ωB97X-D3(BJ) run on gaseous NbEtCl4⁻, doublet, anion of: tetrachloro(ethyl)niobium finished: largest Cl-Nb-Cl angle = 175 degrees